{"compound": "amorphous Al₂O₃ with 7.2 F atoms/nm²", "system": "surface Al atom (bonded to 2 F and O, and to F of the adsorbate; 0.1 Å above the adsorbate-free surface's top heavy atom) beside reacted SiF4 (split into F3Si (on Al, F and O) and F (on Al)), θ = 0.90 nm⁻²", "method": "HSE06 ΔSCF on r2SCAN+rVV10 geometries", "remark": "its lab check passed, but had no case like this; one small patch, and a learned potential made the glass; the surface is metastable, as it has a lower form; other products may be lower", "Al 2p3/2 relative binding energy (substrate line set to zero) [eV]": -0.10}
{"compound": "clean RuAl(110)", "system": "Al atom (in C4H10AlO; bonded to O and C, and to 2 Ru of the surface) of reacted AlMe2(OiPr) (split into C4H10AlO (on Al and Ru) and CH3 (on Ru)), θ = 1.00 nm⁻²", "method": "PBEsol ΔSCF on r2SCAN+rVV10 geometries", "remark": "its lab check passed, but had no case like this; other products may be lower", "Al 2p3/2 relative binding energy (substrate line set to zero) [eV]": 0.76}
{"compound": "OH-terminated α-cristobalite SiO₂(101) bearing 4.9 single Si–OH groups per square nanometer", "system": "Al atom (in C4H10AlO4; bonded to O and C, and to 2 O of the surface) of the adsorbed product of the step O-AlMe(OiPr)* + O3 → O-Al(OiPr)(CH2-OOOH)* (earlier: AlMe2(OiPr) monomer binds at O-H and loses Me as CH4), θ = 0.61 nm⁻²", "method": "HSE06 ΔSCF on r2SCAN+rVV10 geometries", "remark": "not checked against measurements; the product may have lower forms", "Al 2p3/2 core-level shift relative to Al bonded to O and 2 C in gas-phase AlMe2(OiPr) [eV]": 0.26}
{"compound": "AlN(10-10), with one NH2 on each top Al and one H on each top N", "system": "Al atom (in C3H9AlNO; bonded to O and N, and to 2 N of the surface) of the adsorbed product of the step N-AlMe(OiPr)* + NH3 → N-Al(NH2)(OiPr)* + CH4 (earlier: AlMe2(OiPr) monomer binds at N-H and loses Me as CH4), coverage 1.08 per nm²", "method": "r2SCAN ΔSCF on r2SCAN+rVV10 geometries", "remark": "not checked against measurements; the product may have lower forms", "Al 2p3/2 core-level shift relative to Al bonded to O and 2 C in gas-phase AlMe2(OiPr) [eV]": -1.73, "initial-state part of the Al 2p3/2 shift (relative to Al bonded to O and 2 C in gaseous AlMe2(OiPr)) [eV]": -0.43, "final-state (screening) part of the Al 2p3/2 shift (relative to Al bonded to O and 2 C in gaseous AlMe2(OiPr)) [eV]": -1.30}
{"compound": "hydroxylated MgO(111) surface with 13.1 bridging OH groups per nm²", "system": "Al atom (bonded to 3 Cl, and to 3 O of the surface) of intact adsorbed AlCl3, θ = 1.09 nm⁻²", "method": "PBEsol ΔSCF on r2SCAN+rVV10 geometries", "remark": "not checked against measurements", "Al 2p3/2 XPS peak shift in binding energy, referenced to Al with 3 bonded Cl neighbours in AlCl₃ vapour [eV]": -5.41}
{"compound": "clean NiAl(110)", "system": "Al atom (bonded to 3 Cl, and to Ni of the surface) of intact adsorbed AlCl3, θ = 1.08 nm⁻²", "method": "r2SCAN ΔSCF on r2SCAN+rVV10 geometries", "remark": "its lab check passed, but had no case like this", "Al 2p3/2 relative binding energy (substrate line set to zero) [eV]": 1.52, "initial-state Al 2p3/2 chemical shift referenced to the substrate signal [eV]": 1.08, "final-state (screening) contribution to the Al 2p3/2 binding energy shift from the substrate line [eV]": 0.44}